Computed values

compound; symmetry; theory; remark; ω_max(Γ) [cm⁻¹]
WRu2; P-1, #2; DFT-r2SCAN; without LO-TO splitting; 241
Sr2MgZn; R3m; DFT-HSE06; without LO-TO splitting; 222
Zr3Ti3Al2Si; P-62m; PET-OMAD-S (machine-learned potential); without LO-TO splitting; 401
Sr2HgO2Br2; C2/m; MACE-MPA-0 (machine-learned potential); without LO-TO splitting; 543